{"formula": "C₅Hf₂Nb₂W", "sg": "R3m, rhombohedral", "case": "pressurized to 3 GPa", "xc": "MACE-MPA-0 (machine-learned potential)", "volume [Å³/atom]": 11.5}
{"formula": "Fe3As", "sg": "Pm-3m", "xc": "optB88-vdW", "volume [Å³/atom]": 12.5}